Calculated properties

We ran HSE06 hybrid DFT on orthorhombic La4Cd2Zn2Sb3PO4 (Fmm2, no. 42) (remark: doubtful: it includes the strain energy of another functional's geometry) and found that its excess enthalpy over a mechanical mixture of P-4m2 La2CdZnSb2O2 and P-4m2 La2CdZnP2O2 is 11.41 meV/atom.